r²SCAN gives FeMn2CoAl2 in I4/mmm a density of 5.976 g/cm³, a mean distance to the nearest neighbour of 2.516 Å, a lattice constant a of 4.153 Å, a lattice constant c of 17.96 Å, a mean distance from Co to its 8 nearest neighbours of 2.530 Å and a mean distance from Mn to its 8 nearest neighbours of 2.577 Å.